Computed values

UGeTe in I4/mmm, no. 139, V(U)^0 defect, 30-atom host supercell by PBEsol -> mean outward relaxation of the nearest neighbours around the defect -0.090 angstrom, largest atomic shift in the host crystal 0.171 angstrom
RuCo3CuAl3 in P4mm, neutral Al vacancy (next to 9 Al, 1 Co and 4 Ru), 32-atom cell by r2SCAN -> mean outward relaxation of the nearest neighbours around the defect -0.047 angstrom, largest atomic shift in the host crystal 0.250 angstrom
ZrFe5Ga7 intermetallic in Cm, no. 8, Zr(Fe)^0 defect (next to 4 Fe and 6 Ga), 26-atom host supercell by r2SCAN -> mean outward relaxation of the nearest neighbours around the defect 0.105 angstrom, largest atomic shift in the host crystal 0.259 angstrom
cesium nickel chloride Cs2NiCl5 in I4mm, no. 107, V(Cl)^0 defect (site 2 of 2), 32-atom host supercell by r2SCAN -> mean outward relaxation of the nearest neighbours around the defect 0.341 angstrom, largest atomic shift in the host crystal 0.384 angstrom
Ca2Ir3O8 in R-3m, neutral Ir vacancy, 26-atom cell by r2SCAN -> mean outward relaxation of the nearest neighbours around the defect 0.260 angstrom, largest atomic shift in the host crystal 0.354 angstrom
sodium barium nickel oxide NaBa2Ni3O6 in Fmmm, no. 69, V(Ba)^0 defect (10-fold site), 24-atom host supercell by r2SCAN -> mean outward relaxation of the nearest neighbours around the defect 0.111 angstrom, largest atomic shift in the host crystal 0.228 angstrom
Zr4AlC2Sb in P-6m2, no. 187, Al(Sb)^0 defect, 32-atom host supercell by r2SCAN -> mean outward relaxation of the nearest neighbours around the defect -0.001 angstrom, largest atomic shift in the host crystal 0.078 angstrom
Na2MnSiO4 (sodium manganese silicate) in Pc, no. 7, V(Na)^0 defect (site 2 of 2), 32-atom host supercell by r2SCAN -> mean outward relaxation of the nearest neighbours around the defect 0.154 angstrom, largest atomic shift in the host crystal 0.251 angstrom